DFT results

Formula	Space group	System	Theory	Remark	Result
alpha-Ga₂O₃	R3̄c, No. 167	cadmium on the gallium site (CdGa)	HSE06	this charge state isn't settled	minimum Cd–O interatomic distance in charge state +3 2.09 Å; off-centre displacement of the Cd atom at charge +3 0.57 Å; minimum Cd–O interatomic distance in charge state +1 2.07 Å; off-centre displacement of the Cd atom at charge +1 0.01 Å; minimum Cd–O interatomic distance in charge state -1 2.08 Å; off-centre displacement of the Cd atom at charge -1 0.23 Å
cubic Dy₂O₃	-	cadmium on the dysprosium site (CdDy), site 8a, first coordination shell 6 × O, average site–O distance 2.28 Å	HSE06	this charge state isn't settled	minimum Cd–O interatomic distance in charge state +1 2.21 Å; off-centre displacement of the Cd atom at charge +1 0.00 Å; minimum Cd–O interatomic distance in charge state -1 2.33 Å; off-centre displacement of the Cd atom at charge -1 0.01 Å